Task: estimate the DFT-LDA result for the point defect W(Cr) in CrAl3 (I4/mmm) (substitution level 1/8).
Answer: density of states N(E) averaged over approximately E_F ± 0.4 eV 0.463 states/eV per atom, spin polarization near the Fermi level 1.67 %, net μ_spin per cell 0.832 μ_B and largest atomic spin magnetic moment 1.841 μ_B

Task: estimate the sX-LDA result for the (001) SrPb2F6 surface (Immm) (6.2 Å thick layer).
Answer: calculated min. direct gap 6.104 eV

Task: estimate the r2SCAN+SOC result for the (100) BaAuAl2Ge surface (I4mm) (13.3 Å thick layer).
Answer: density of states N(E) averaged over approximately E_F ± 0.2 eV 0.416 states/eV per atom

Q: What does r²SCAN give for Se substituting for B in YB6 (Pm-3m) (1 in 24) (remark: doubtful)?
A: The ΔE_sub is 4.20 eV.

Q: What does r2SCAN+SOC give for the point defect In(Sn) in LaIr2SnSb (Cmme) (substitution level 1/6) (remark: doubtful: it includes the strain energy of another functional's geometry)?
A: The ΔE_sub is 0.24 eV.

Q: What does r2SCAN+rVV10 give for the (11-20) PdNiAuIn2 surface (P3m1) (4.3 Å thick layer) (remark: doubtful)?
A: The density of states N(E) averaged over approximately E_F ± 0.2 eV is 0.581 states/eV per atom.

Q: What does GGA-PBEsol give for the (100) Ni5Ge surface (C2/m) (3.7 Å thick layer)?
A: The E_surf is 2.56 J m⁻².

Task: estimate the WC result for BaPd3Ga4 (P4/mmm).
Answer: density of states N(E) averaged over approximately E_F ± 0.4 eV 0.461 states/eV per atom

Q: What does GGA-PBEsol give for Ti8Ta6Al (R-3)?
A: The volume per atom is 17.0 Å³ per atom.

Q: What does GGA-PBEsol give for the (110) VSnO4 surface (I4_1md) (6.9 Å thick layer)?
A: The calculated band gap is 0.00 eV.

Task: estimate the PET-OMat-S (machine-learned potential) result for Ta2W3Mo2 (R-3m) (remark: without LO-TO splitting).
Answer: top zone-centre optical mode 238 cm-1

Q: What does r2SCAN+rVV10 give for the (101) TiZn surface (P4/mmm) (9.0 Å thick layer)?
A: The E_surf is 2.18 J m⁻².

Task: estimate the GGA-PBEsol result for Ag2AuIn (P3m1).
Answer: volume per atom 18.2 Å³ per atom

Q: What does r2SCAN+D4 give for the neutral point defect In(i) in In3Ga3As2Sb4 (P3m1) (relative to the pure elements, supercell of 36 atoms) (remark: doubtful)?
A: The formation energy E_f is 1.75 eV.

Task: estimate the r2SCAN+SOC result for the neutral point defect Zr(i) in ordered Hf0.5Zr1.5N (P-3m1) (relative to the pure elements, supercell of 36 atoms) (remark: doubtful: it includes the strain energy of another functional's geometry).
Answer: formation energy E_f 5.95 eV

Q: What does SG4 give for the (001) surface of CaCoGa4 (Pmma) (13.5 Å film) (remark: doubtful: it includes the strain energy of another functional's geometry)?
A: The E_surf is 1.07 J m⁻².

Q: What does optB86b-vdW give for a neutral H interstitial in KAgZrF6 (P312) (27-atom cell)?
A: The calculated largest gap near E_F is 3.015 eV and the calculated ε(lowest unoccupied) − ε(highest occupied) is 0.295 eV.

Task: estimate the optB86b-vdW result for Ni6BSn2 (Fm-3m).
Answer: density of states N(E) averaged over approximately E_F ± 0.4 eV 0.585 states/eV per atom

Task: estimate the HSE result for the neutral point defect V(S) (site 3 of 4) in NbSnPt2S8 (C2/m) (cell size N_atoms = 24).
Answer: density of states N(E) averaged over approximately E_F ± 0.4 eV 0.224 states/eV per atom

Task: estimate the GGA-PBEsol result for the (10-11) surface of Ta2N (P-31m) (6.7 Å film).
Answer: workfunction 3.68 eV

Task: estimate the optB88-vdW result for the point defect Ba(Sr) (next to 4 Ag and 3 Ga) in Sr2AgGa (P2_1/m) (substitution level 1/16) (remark: doubtful: it includes the strain energy of another functional's geometry).
Answer: ΔE_sub 0.06 eV

Task: estimate the r²SCAN result for the (10-10) SrAu4CuGa2 surface (R-3m) (3.8 Å thick layer).
Answer: E_surf 0.88 J m⁻²

Task: estimate the GGA-PBEsol result for the point defect N(O) in LaIrSbO6 (P312) (substitution level 1/18).
Answer: density of states N(E) averaged over approximately E_F ± 0.4 eV 0.458 states/eV per atom, spin polarization near the Fermi level -26.28 %, net μ_spin per cell 1.967 μ_B and largest atomic spin magnetic moment 0.462 μ_B

Q: What does HSE06+D3(BJ) give for the neutral point defect V(Se) (site 3 of 7) in TaW3SSe7 (Cm) (cell size N_atoms = 24)?
A: The density of states N(E) averaged over approximately E_F ± 0.4 eV is 0.070 states/eV per atom.

Q: What does HSE give for the (010) Sr2ZnGeN surface (P2_1/m) (9.4 Å thick layer)?
A: The calculated band gap is 0.00 eV.

Task: estimate the GGA-PBEsol result for HfGeO4 (I4_1/amd).
Answer: electron effective mass 0.45 m_0

Q: What does HSE06+D3 give for Ga2Al2TeSeS2 (Pm)?
A: The volume per atom is 25.2 Å³ per atom.

Q: What does r²SCAN give for the point defect Pb(Nb) (site 2 of 2) in monoclinic Nb6C5 (substitution level 1/18)?
A: The a is 5.543 Å, the cell parameter along the b axis is 9.558 Å, the lattice parameter c is 5.522 Å, the mean distance between the dopant and its 5 nearest neighbours is 2.511 Å and the per-atom volume change ΔV/V_0 is 2.213 %.

Q: What does GGA-PBEsol give for YSc2In3Te6 (C2/m)?
A: The volume per atom is 29.8 Å³ per atom.

Q: What does DD-PBE0 give for the neutral point defect V(Br) (site 2 of 2) in Ga2PbBr6 (R3) (cell size N_atoms = 36)?
A: The calculated ε(lowest unoccupied) − ε(highest occupied) is 2.123 eV, the net μ_spin per cell is 1 μ_B and the largest atomic spin magnetic moment is 0.231 μ_B.

Task: estimate the r2SCAN+D3(BJ) result for W2ReMo2S6Se4 (Cm).
Answer: density of states N(E) averaged over approximately E_F ± 0.4 eV 0.344 states/eV per atom and enthalpy of mixing ΔH_mix from the Cm end members W2Mo3S6Se4 and W2Re3S6Se4 20.54 meV per atom

Task: estimate the WC result for GeS2 (P4_2/nmc).
Answer: calculated largest gap near E_F 1.023 eV and calculated ε(lowest unoccupied) − ε(highest occupied) 1.023 eV
As measured, GeS2 (phase not stated) has a band gap of 3.4 eV.